crystal; symmetry; method; result; observed
trigonal Li2PbS2; No. 164; r2SCAN+rVV10, averaged at 300 K; average hole effective mass 0.61 m_0; -
cubic Lu2Se4Sn; No. 227; r2SCAN+rVV10, averaged at 300 K; average hole effective mass 0.60 m_0; -
CuIn2Ge2P5; C2; r2SCAN, averaged at 300 K; average hole effective mass 0.31 m_0; -
hexagonal As2BaCd2; No. 194; r2SCAN+rVV10, averaged at 300 K; average hole effective mass 0.16 m_0; -
orthorhombic CdGeLi2O4; No. 31; PBE, averaged at 300 K; average hole effective mass 3.26 m_0; -
cubic AlCr3N4; No. 221; r2SCAN, averaged at 300 K; average hole effective mass 0.96 m_0; -
orthorhombic BrInSe; No. 59; r2SCAN+rVV10, averaged at 300 K; average hole effective mass 0.71 m_0; -
chalcostibite CuS2Sb; No. 62; r2SCAN+D4, averaged at 300 K; average hole effective mass 2.36 m_0; -
chalcopyrite CuGaS2; I-42d; a calculation of effective masses (r2SCAN on HSE06+D3's structure, without spin-orbit coupling); "average hole effective mass 0.90 m_0; conduction-band density of states effective mass 0.19 m_0; smallest principal value of the conduction-band effective mass tensor 0.19 m_0; maximum directional electron effective mass 0.21 m_0; energy separation to the next conduction band at the CBM 0.90 eV; DOS effective mass m_d* for holes 0.91 m_0"; hole mass 0.69 m_e (chalcopyrite), electron mass 0.13 m_e (phase-shift-difference)
rhombohedral AgBiS2; No. 166; a calculation of effective masses (r2SCAN on HSE06's structure, without spin-orbit coupling); "average hole effective mass 0.35 m_0; conduction-band density of states effective mass 0.464 m_0; smallest principal value of the conduction-band effective mass tensor 0.19 m_0; maximum directional electron effective mass 3.08 m_0; energy separation to the next conduction band at the CBM 1.94 eV; DOS effective mass m_d* for holes 1.862 m_0"; -
rhombohedral I2Pb3Se3Sn; No. 160; r2SCAN+rVV10, averaged at 300 K; average hole effective mass 0.25 m_0; -
Tl2SeO3; P321; r2SCAN+rVV10, averaged at 300 K; average hole effective mass 0.77 m_0; -